First-principles data

Formula; Space group; Case; Functional; Result
Mn4Fe3Al; Immm; -; DFT (r2SCAN); minimum swap energy ΔE_swap over pairs of unlike atoms 0.18 eV
BaBi2O6; P-31m, no. 162; native O interstitial; r2SCAN, against HSE06's band edges; "donor ionization energy ΔED from the conduction band edge 1.10 eV; depth ΔE of the deepest defect level from the closer of Ec and Ev 1.10 eV"
CaBi2Se2F4; I4/mmm; -; hybrid DFT (HSE06); theoretical band gap 2.13 eV
Th4N3; I4/mmm, no. 139; -; DFT (r2SCAN); "ρ 11.83 g/cm³; E_hull (compound itself excluded from the hull) 70 meV/atom; atomization energy per atom 6.84 eV/atom; density of states at the Fermi level 0.73 per eV per atom"